DFT results

CsAuC2 [P4/mmm], (110) surface, 13.4 Å thick film by hybrid DFT (HSE06) -> conduction band minimum below the vacuum level 2.4 eV
ZrNb3Ru [R3m] by PET-OMAD-S (machine-learned potential) -> bulk modulus K 167 GPa
Ni3In [P6_3/mmc], Sn at the In position (Sn_In), 1 in every 6 substituted by DFT (r2SCAN) -> average DOS within approximately ±0.4 eV of the Fermi level 0.872 states/eV per atom, spin polarisation near the Fermi level -33.49 %, total spin magnetic moment of the cell 3.445 μ_B, highest spin moment of any atom 0.238 μ_B
Pb4SO7 [R3] by MS2 (remark: doubtful: it includes the strain energy of another functional's geometry) -> formation enthalpy -0.7 eV per atom [experiment: Pb4SO7 (phase not stated): formation enthalpy -403 kcal/mol (298 K)]
Fe4Ni, (10-11) film, ~8 Å slab cut parallel to {733} of the cubic parent structure, with Cu occupying the outermost Fe sites by DFT-PBEsol -> average DOS within approximately ±0.2 eV of the Fermi level 1.012 states/eV per atom, spin polarisation near the Fermi level -42.06 %, highest spin moment of any atom 2.766 μ_B
Co5Ga [C2/m] by hybrid DFT (HSE06) -> V/N 12 Å³/atom
Ca3Ag2Zn [P4/mmm], Zr substituting for Ca (next to 4 Ag and 4 Zn), 1 in 12 by DFT (r2SCAN) -> average DOS within approximately ±0.4 eV of the Fermi level 0.611 states/eV per atom
Fe5Si [P-3m1], (11-20) surface, 7.9 Å thick film by DFT-PBEsol -> work function φ 5.0 eV